* free-standing ZrO2 slab (parent phase: tetragonal P42/nmc, orientation: (101), cation layers: 6), indexed on a 3.6 × 3.6 × 5.2 Å cell, 1×2 cell, bare, doped with 2 La for Zr and 1 O vacancy per 91 Å² cell, dopants in the second cation layer: r2SCAN+rVV10 (remark: not checked against measurements) effective coordination number averaged over La sites 7.85, mean La–ligand bond length 2.436 Å, average net Bader charge per La atom 2.15 e, d_min(La–La) 3.68 Å, shortest La–V_O distance 4.07 Å, mean change of the bond vectors well away from the dopants 0.05 Å